Computed values

C₃H₃O₃F₄ (C2/c) was studied in r2SCAN+rVV10, where its number of electrons in occupied 2p states per F atom equals 5.3 and its occupied F 2p band center relative to the valence band maximum equals -4.74 eV.
TaTlRb₂Se₄ (I4̄2m) was studied in r2SCAN+rVV10, where its number of electrons in occupied 4p states per Se atom equals 4.7 and its occupied Se 4p band center relative to the valence band maximum equals -1.40 eV.
U₂PaCs₂S₆ (C2/m) was studied in r2SCAN+rVV10, where its number of electrons in occupied 5p states per Cs atom equals 6.0, its occupied Cs 5p band center relative to the valence band maximum equals -9.91 eV, its number of electrons in occupied 6d states per Pa atom equals 2.4, its number of electrons in occupied 5f states per Pa atom equals 1.8, its occupied Pa 5f band center relative to the valence band maximum equals -1.19 eV and its number of electrons in occupied 6d states per U atom equals 2.0.
C₄H₁₂Mo₅N₂O₁₆ (C2/c) was studied in r2SCAN+U+rVV10, where its number of electrons in occupied 2p states per N atom equals 3.6, its occupied N 2p band center relative to the valence band maximum equals -6.54 eV, its number of electrons in occupied 1s states per H atom equals 0.6, its occupied H 1s band center relative to the valence band maximum equals -5.28 eV, its number of electrons in occupied 4d states per Mo atom equals 3.3 and its occupied Mo 4d band center relative to the valence band maximum equals -3.83 eV.
Au₅La (P6/mmm) was studied in r2SCAN, where its number of electrons in occupied 5d states per La atom equals 2.1, its centroid of the occupied La 5d PDOS (E_F = 0) equals -3.27 eV, its number of electrons in occupied 4f states per La atom equals 0.2, its centroid of the occupied La 4f PDOS (E_F = 0) equals -2.81 eV, its number of electrons in occupied 5d states per Au atom equals 9.7 and its centroid of the occupied Au 5d PDOS (E_F = 0) equals -4.77 eV.
ScZnLa₂S₅ (Cmc2₁) was studied in r2SCAN, where its number of electrons in occupied 5d states per La atom equals 1.8, its number of electrons in occupied 4f states per La atom equals 0.2, its centroid of the occupied La 4f PDOS (E_F = 0) equals -3.40 eV, its number of electrons in occupied 3d states per Zn atom equals 10, its centroid of the occupied Zn 3d PDOS (E_F = 0) equals -8.73 eV and its number of electrons in occupied 3d states per Sc atom equals 1.7.
Within r2SCAN+rVV10, CsRb3Ag2Sb2 (Pm) is found to have a number of electrons in occupied 5p states per Cs atom of 6.0, an occupied Cs 5p band center relative to the valence band maximum of -9.41 eV, a number of electrons in occupied 4p states per Rb atom of 6.0, an occupied Rb 4p band center relative to the valence band maximum of -11.99 eV, a number of electrons in occupied 4d states per Ag atom of 9.9 and an occupied Ag 4d band center relative to the valence band maximum of -3.85 eV.
RhNiSr₂O₆ (Fm3̄m) was studied in r2SCAN+U, where its number of electrons in occupied 3d states per Ni atom equals 8.1, its occupied Ni 3d band center relative to the valence band maximum equals -3.06 eV, its number of electrons in occupied 4d states per Rh atom equals 6.4, its occupied Rh 4d band center relative to the valence band maximum equals -5.06 eV, its number of electrons in occupied 2p states per O atom equals 5.1 and its occupied O 2p band center relative to the valence band maximum equals -2.47 eV.
Within r2SCAN+rVV10, K6IBr3Cl2 (C2/m) is found to have a number of electrons in occupied 3p states per K atom of 6.0, an occupied K 3p band center relative to the valence band maximum of -11.77 eV, a number of electrons in occupied 5p states per I atom of 5.7, an occupied I 5p band center relative to the valence band maximum of -0.33 eV, a number of electrons in occupied 4p states per Br atom of 5.8 and an occupied Br 4p band center relative to the valence band maximum of -0.80 eV.
Within r2SCAN, ZrW2Fe9 (R-3m) is found to have a number of electrons in occupied 4d states per Zr atom of 3.1, a centroid of the occupied Zr 4d PDOS (E_F = 0) of -2.55 eV, a number of electrons in occupied 5d states per W atom of 5.1, a centroid of the occupied W 5d PDOS (E_F = 0) of -2.58 eV, a number of electrons in occupied 3d states per Fe atom of 6.8 and a centroid of the occupied Fe 3d PDOS (E_F = 0) of -2.66 eV.
Ni₂CaGeN (Cmcm) was studied in r2SCAN, where its number of electrons in occupied 3d states per Ni atom equals 8.7, its centroid of the occupied Ni 3d PDOS (E_F = 0) equals -2.50 eV, its number of electrons in occupied 4s states per Ge atom equals 1.6, its centroid of the occupied Ge 4s PDOS (E_F = 0) equals -9.57 eV, its number of electrons in occupied 4p states per Ge atom equals 3.2 and its centroid of the occupied Ge 4p PDOS (E_F = 0) equals -3.79 eV.
AlPd₃Y₂Si₄ (P4̄m2) was studied in r2SCAN, where its number of electrons in occupied 3p states per Si atom equals 2.9 and its centroid of the occupied Si 3p PDOS (E_F = 0) equals -3.71 eV.
Within r2SCAN+rVV10, ZrPdBaSe₃ (P2₁/m) is found to have a number of electrons in occupied 5p states per Ba atom of 6.0, a centroid of the occupied Ba 5p PDOS (E_F = 0) of -13.60 eV, a number of electrons in occupied 4d states per Pd atom of 9.3, a centroid of the occupied Pd 4d PDOS (E_F = 0) of -2.58 eV, a number of electrons in occupied 4d states per Zr atom of 2.8 and a number of electrons in occupied 4p states per Se atom of 4.8.
Rb6O(PO4)Cl (F-43m) was studied in r2SCAN, where its number of electrons in occupied 3p states per Cl atom equals 5.8 and its occupied Cl 3p band center relative to the valence band maximum equals -3.16 eV.
GaYbGe (P6₃/mmc) was studied in r2SCAN, where its number of electrons in occupied 5d states per Yb atom equals 1.8, its centroid of the occupied Yb 5d PDOS (E_F = 0) equals -4.04 eV, its number of electrons in occupied 4f states per Yb atom equals 13.8, its centroid of the occupied Yb 4f PDOS (E_F = 0) equals -0.41 eV, its number of electrons in occupied 4s states per Ga atom equals 0.9 and its centroid of the occupied Ga 4s PDOS (E_F = 0) equals -7.42 eV.
Within r2SCAN, Mg2PtSi2 (P4/mbm) is found to have a number of electrons in occupied 5d states per Pt atom of 9.1, a centroid of the occupied Pt 5d PDOS (E_F = 0) of -4.80 eV, a number of electrons in occupied 3p states per Si atom of 3.5 and a centroid of the occupied Si 3p PDOS (E_F = 0) of -4.27 eV.
Within r2SCAN+rVV10, Rb3FeS3 (Cmce) is found to have a number of electrons in occupied 4p states per Rb atom of 6.0, an occupied Rb 4p band center relative to the valence band maximum of -10.72 eV, a number of electrons in occupied 3d states per Fe atom of 6.2, an occupied Fe 3d band center relative to the valence band maximum of -3.59 eV, a number of electrons in occupied 3p states per S atom of 5.1 and an occupied S 3p band center relative to the valence band maximum of -1.63 eV.
Within r2SCAN, Sc4InSnC2 (P-6m2) is found to have a number of electrons in occupied 3d states per Sc atom of 1.7, a number of electrons in occupied 5s states per In atom of 1.3, a centroid of the occupied In 5s PDOS (E_F = 0) of -4.96 eV, a number of electrons in occupied 5p states per In atom of 2.4, a centroid of the occupied In 5p PDOS (E_F = 0) of -1.93 eV and a number of electrons in occupied 5s states per Sn atom of 1.5.
Ca3AuSn3Ge2 (P-62m) was studied in r2SCAN, where its number of electrons in occupied 4s states per Ge atom equals 1.6, its centroid of the occupied Ge 4s PDOS (E_F = 0) equals -8.38 eV, its number of electrons in occupied 4p states per Ge atom equals 3.4 and its centroid of the occupied Ge 4p PDOS (E_F = 0) equals -2.55 eV.
Within r2SCAN+U, LaEuCuO4 (I4mm) is found to have a number of electrons in occupied 4f states per Eu atom of 6.2, an occupied Eu 4f band center relative to the valence band maximum of -0.85 eV, a number of electrons in occupied 3d states per Cu atom of 9.2, an occupied Cu 3d band center relative to the valence band maximum of -4.18 eV, a number of electrons in occupied 2p states per O atom of 4.8 and an occupied O 2p band center relative to the valence band maximum of -2.12 eV.
Gd2CCl (R-3m) was studied in r2SCAN, where its number of electrons in occupied 3p states per Cl atom equals 5.4 and its centroid of the occupied Cl 3p PDOS (E_F = 0) equals -7.17 eV.
YHf4Zn5 (P4/mmm) was studied in r2SCAN, where its number of electrons in occupied 4d states per Y atom equals 2.6, its centroid of the occupied Y 4d PDOS (E_F = 0) equals -1.80 eV, its number of electrons in occupied 5d states per Hf atom equals 3.6, its centroid of the occupied Hf 5d PDOS (E_F = 0) equals -1.95 eV, its number of electrons in occupied 3d states per Zn atom equals 9.9 and its centroid of the occupied Zn 3d PDOS (E_F = 0) equals -7.37 eV.
Within r2SCAN, Ag₂PF₈ (P3̄m1) is found to have a number of electrons in occupied 4d states per Ag atom of 9.6, a centroid of the occupied Ag 4d PDOS (E_F = 0) of -1.99 eV, a number of electrons in occupied 3p states per P atom of 0.8, a centroid of the occupied P 3p PDOS (E_F = 0) of -8.23 eV, a number of electrons in occupied 2p states per F atom of 5.6 and a centroid of the occupied F 2p PDOS (E_F = 0) of -4.49 eV.
CeCsSiS₄ (Pnma) was studied in r2SCAN+rVV10, where its number of electrons in occupied 3p states per S atom equals 4.7 and its occupied S 3p band center relative to the valence band maximum equals -3.24 eV.